Cu2GeO3 (space group No. 44)
functional: DFT-PBEsol
remark: without LO-TO splitting
highest zone-center phonon frequency: 666 cm⁻¹

Mn (space group R-3m), at 15 GPa
functional: MEAM (force field)
remark: without LO-TO splitting
highest zone-center phonon frequency: 256 cm⁻¹